Computed values

Calculations on CaCu2O4 (I4_1/a, No. 88) (biaxially strained by -4.5% in the (001) plane) with MACE-MPA-0 (machine-learned potential) yield a V/N of 10.7 Å³/atom.